Task: estimate the r2SCAN+rVV10 result for zinc blende GaN with Be on 8.33% of the cation sites and Sn on 8.33% of the cation sites (stress-free, one quasi-random Ga40Be4Sn4N48 cell) (remark: not checked against measurements).
Answer: lattice constant a 4.486 Å